{"formula": "KGaO2 (potassium metagallate)", "sg": "P63/mmc", "case": "lattice fixed to that of KScO2", "xc": "r²SCAN+D3(BJ)-ATM", "remark": "without LO-TO splitting", "highest Γ-point phonon frequency [cm^-1]": 533}
{"formula": "InPd4SnZn2", "sg": "P4/mmm", "xc": "DFT-PBEsol", "incompressibility [GPa]": 152}
{"formula": "Al4C2SSe", "sg": "I-4", "xc": "mBJ", "harmonic average of the effective mass of holes over crystal directions [m0]": 0.531}
{"formula": "AlCuHg2Te4", "sg": "I-4", "xc": "hybrid DFT (HSE06)", "calculated smallest direct gap [eV]": 0.962, "harmonic average of the effective mass of holes over crystal directions [m0]": 0.170}